Calculated properties

Q: What does rSCAN give for a neutral Li-site vacancy in AlPtHfLi (space group F-43m) (32-atom cell, from the pure elements) (remark: doubtful: it includes the strain energy of another functional's geometry)?
A: The defect formation energy is 0.92 eV.